Calculated properties

At the r2SCAN, of the electrons alone, at long wavelengths level, rhombohedral Cs2LaS4Y (R-3m) shows a RI of 2.118 and a birefringence δ of 0.152. At the r2SCAN, of the electrons alone, at long wavelengths level, monoclinic barium azide (P2_1/m) shows a RI of 1.712 and a birefringence δ of 0.310. According to r2SCAN, of the electrons alone, BiGaO3 (Cm) has a RI of 2.252 and a birefringence δ of 0.212. According to r2SCAN, of the electrons alone, at long wavelengths, CuSb5S8 (P-1) has a RI of 3.407 and a birefringence δ of 0.584.